DFT results

| Formula | Space group | System | Functional | Mass-weighted displacement ΔQ between the charge states (0/-1) [amu^½ Å] | Largest displacement of an atom between the charge states (0/-1) [Å] |
|---|---|---|---|---|---|
| monoclinic hafnium(IV) oxide | P2_1/c | substitutional selenium on the oxygen site, at the O site with 3 Hf neighbors (average distance 2.08 Å), spin moment 0 μB in the 0 charge state and 1 μB in the -1 charge state | HISS | 2.52 | 0.18 |